Calculated properties

Crystal	Case	Method	Remark	Result
bare rutile-phase SnO2(110) slab	ligand transfer O* + COCl2 → O-COCl* + Cl*, which hands Cl to a top Sn atom (originally bonded to 5 O), 1.29 nm² cell	r2SCAN+rVV10	not checked against measurements; sensitive to the slab's thickness	activation energy from the initial state 0.16 eV; transition-state energy vs. reactants at infinite separation -0.91 eV; reverse activation energy 2.03 eV
amorphous 1:3:2 indium-gallium-zinc oxide	O atom (neighbours Ga at 1.83 Å (which has 4 O), Ga at 1.86 Å (4 O), Zn at 1.99 Å (4 O)), defect-free, quenched sample 8, 1 eV broadening, energy scale calibrated to ZnO's measured peak	r2SCAN with half a core hole	not checked against measurements; a learned potential made the glass	σ_peak (O K-edge absorption, 1st of 3 peaks) 1.05 Mb; O K-edge XANES peak height (absolute cross section, 2nd of 3 peaks) 1.09 Mb; oxygen K-edge X-ray absorption cross section at peak 3 of 3 0.56 Mb
C_O defect near the interface between amorphous SiO2 and the amorphous InGaZnO4 beneath it	6.4 Å into the amorphous InGaZnO4 from interface 2	HISS	one site in one model; a metastable level in HSE06; includes a wider rearrangement of the stack; an unsure charge correction; the same calculation in HSE06 missed its lab check	+3/+2 CTL referenced to the VBM of amorphous InGaZnO4 2.33 eV
isolated Pb adatom on Cu(111)	-	r2SCAN+rVV10	this method missed its lab check on barriers	adatom migration barrier for hopping in the most favorable direction 0.041 eV